Simulation summary

compound; symmetry; case; functional; remark; result
Mn at the Cu(111)/α-quartz SiO2(0001) coincidence interface with O-terminated SiO2; -; most favorable segregation site, 1 solute per 0.66 nm², supercell with 4:1 surface cells, rotation angle 0°, in-plane strains in SiO2 of 2.8% and 2.8%; r2SCAN meta-GGA; an idealized interface, with no sites tried inside the SiO2; "shortest Mn-O distance from the solute 1.87 Å; shortest Mn-Cu distance from the solute 2.53 Å; Bader charge of solute Mn 1.32 e; on-site moment of the Mn solute by Hirshfeld population analysis 4.11 μB; Voronoi volume VV of solute Mn 13.5 Å^3"
gaseous Ir(O2CH)2⁻; -; singlet, anion of: bis(formato)iridium; PBE0-D3(BJ)//ωB97X-D3(BJ); a ground state's spin is unsure; S–T gap E_triplet − E_singlet (without ZPVE) 0.03 eV
F⁻-induced Si–O bond scission in the SiO2 model cluster Si(OSiH3)(OH)2-OSiH3 in water; -; 1 M etchant, 3 more waters treated explicitly, associative channel; r2SCAN-D4/SMD//B3LYP-D4; this method missed its lab check; "Gibbs free energy of activation ΔG‡ at 25 °C for the greatest climb from the reactants or any previously reached minimum 54.9 kJ/mol; log10 of the reaction rate per bond in 1/s from the Eyring equation at 25 °C with 1 M etchant 3.2"
gas-phase reaction Al(OEt)3 + NH3 → Al(NH2)(OEt)2 + EtOH; -; -; PBE0-D3(BJ); -; "absolute value of the TS imaginary frequency 971 1/cm; N-H distance of the breaking bond at the TS 1.404 Å; Al-O distance of the breaking bond at the TS 1.874 Å; length of the incipient O-H bond at the first-order saddle point 1.150 Å; length of the incipient Al-N bond at the first-order saddle point 1.893 Å"
elemental silver; Fm-3m, No. 225; free-standing 1.03 nm diameter [110] nanowire, longitudinal transport at 300 K, 14 atoms per period; PBEsol + non-self-consistent spin-orbit coupling on rescaled r2SCAN geometries; not checked against measurements; "ballistic conductance G with a rigid -0.2 eV shift of the Fermi level 9.85 G₀; ballistic conductance G with a rigid -0.1 eV shift of the Fermi level 9.95 G₀; ballistic conductance G with a rigid +0.1 eV shift of the Fermi level 9.91 G₀; ballistic conductance G with a rigid +0.2 eV shift of the Fermi level 10.2 G₀"
Ga-doped Si3Ge (P-4m2, 2.08% of Ge sites substituted, 2.5×10²⁰ cm⁻³); -; ordered alloy, periodically repeated neutral dopants, lattice constants fixed at the undoped r2SCAN values, no SOC; LAK on r2SCAN geometries; not checked against measurements; "energy of the conduction valley at 0.33 of the way from Γ to Z relative to the band edge (undoped host) 0.156 eV; change on doping in the energy of the conduction valley at 0.33 of the way from Γ to Z relative to the band edge -0.006 eV"
neutral Rh atom interacting with a neutral Pt atom in vacuum; -; lowest-energy electronic state found; scalar-relativistic r2SCAN; -; "energy difference ΔE between the second-lowest and lowest electronic configurations found at a separation of 1.1 Å 0.93 eV; energy difference ΔE between the second-lowest and lowest electronic configurations found at a separation of 1.2 Å 0.45 eV; energy difference ΔE between the second-lowest and lowest electronic configurations found at a separation of 1.3 Å 0.16 eV; energy difference ΔE between the second-lowest and lowest electronic configurations found at a separation of 1.4 Å 0.82 eV; energy difference ΔE between the second-lowest and lowest electronic configurations found at a separation of 1.6 Å 0.94 eV; energy difference ΔE between the second-lowest and lowest electronic configurations found at a separation of 1.8 Å 0.57 eV"
atomic I adsorbed on Al-terminated θ-CuAl2(001); -; -; rev-vdW-DF2; -; closest I(ads)–Al(surf) contact 2.79 Å
hydrogen-passivated Si(111) surface with one H per outermost Si atom; -; "surface Si atom (bonded to 2 Si, and to 2 F of the adsorbate; 0.6 Å above the adsorbate-free surface's top heavy atom) beside reacted F2 (split into 2 × F (on Si)), at a coverage of 0.87/nm²"; r2SCAN on r2SCAN+rVV10 geometries; other products may be lower; "atoms-in-molecules (AIM) charge on Si in the ground state 1.54 e; Bader charge of Si with the core hole (hole charge included) 0.90 e"
Y3Cu4Si4; Immm; r2SCAN structure, axes a < b < c; LAK; -; "ρλ along the a axis at constant λ 21.7 ×10⁻¹⁶ Ω m²; resistivity–mean free path product for transport along b, constant-λ approximation 30.4 ×10⁻¹⁶ Ω m²; ρ₀λ product along c (constant mean free path approximation) 50.1 ×10⁻¹⁶ Ω m²; ρλ product (constant mean free path, from the direction-averaged conductivity) 30.3 ×10⁻¹⁶ Ω m²"
B4 zinc(II) oxide; -; Pt_Zn defect, charge +2, spin 1, about C3v symmetry, nucleus: O with 1 Pt at 2.01 Å and 3 Zn at 2.02 to 2.07 Å, 2.01 Å from the atom with the most spin, mean of 3 alike; HSE06 hybrid DFT; the ground state is unsure; "isotropic part of the ¹⁷O hyperfine tensor -27.9 MHz; oxygen-17 anisotropic hyperfine constant b, defined by A∥ = a + 2b 11.7 MHz; quadrupolar coupling constant χ of oxygen-17 -5.84 MHz; nuclear quadrupole coupling asymmetry η 0.67; net unpaired spin inside the atomic Voronoi polyhedron 0.278 electrons; spin-up minus spin-down s occupation in the atom's PAW sphere 0.008 electrons"
amorphous InGaZnO4; -; "13 non-hydroxyl O atoms (those within 4 Å of the defect) at interstitial H (charge -1; as a hydroxyl; nearest metals Ga at 2.4 Å, Ga at 2.4 Å, Zn at 2.6 Å, Zn at 3.1 Å and Zn at 3.1 Å)"; r2SCAN meta-GGA; "not checked against measurements; a learned potential made the glass; metals trap two of the electrons, and in HSE06 such forms are almost never as stable as charge +1; includes a lasting rearrangement of the glass; without the cell's charged background, about 0.2 eV higher per unit of positive charge"; average initial-state O 1s BE shift vs. the same atoms in the defect-free cell -0.12 eV